Calculated properties

r²SCAN predicts that HgTaO3 (P-4c2) has a free path beyond which half of the heat is carried at 300 K by the Boltzmann equation in r2SCAN of 6.5 nm and a share of the heat-carrying phonons' scattering that is by four-phonon collisions at 300 K by the Boltzmann equation in r2SCAN of 8.1 %.
r2SCAN+rVV10 predicts that Re₂SeS₃ (P1̄, triclinic) has a free path beyond which half of the heat is carried at 300 K by the Boltzmann equation in r2SCAN of 210.4 nm, a mean lattice thermal conductivity with one isotope of each element at 300 K by the Boltzmann equation in r2SCAN of 36.25 W/(m K) and a share of the heat-carrying phonons' scattering that is by four-phonon collisions at 300 K by the Boltzmann equation in r2SCAN of 2.0 %.